Computed values

1. MoTe<sub>2</sub>O<sub>7</sub> (space group P2<sub>1</sub>/c): an optimally tuned hybrid with spin-orbit coupling computed band gap E<sub>g</sub> 4.66 eV
2. Mg<sub>6</sub>Ge<sub>9</sub>N<sub>16</sub> (space group P1): HSE06 computed band gap E<sub>g</sub> 2.98 eV